formula	symmetry	system	method	long-wave refractive index by independent particles	long-wave birefringence by independent particles
nickel germanate	#227	gap: HSE06, wavelength: 589, thickness: 500	r²SCAN+U with independent particles and HSE06's gap, at long wavelengths	1.99	0.006
Ba₂HBr₂F	#129	gap: HSE06, wavelength: 589, thickness: 500	r²SCAN with independent particles and HSE06's gap, at long wavelengths	1.83	0.010
MgZn2Te3	Cc	gap: HSE06, wavelength: 365, thickness: 500	r²SCAN with independent particles and HSE06's gap, at long wavelengths	2.56	0.008
MgV₂O₅	#63	gap: own, wavelength: 589, thickness: 500	r²SCAN+U with independent particles and r²SCAN+U's gap, at long wavelengths	2.04	0.236
Al₂GeTe	#122	gap: HSE06, wavelength: 589, thickness: 500	r²SCAN with independent particles and HSE06's gap, at long wavelengths	3.12	0.021
Al₄SiC₄	#62	gap: HSE06, wavelength: 589, thickness: 500	r²SCAN with independent particles and HSE06's gap, at long wavelengths	2.60	0.175
CaAl₂Se₂S₂	#66	gap: HSE06, wavelength: 589, thickness: 500	r²SCAN with independent particles and HSE06's gap, at long wavelengths	2.23	0.118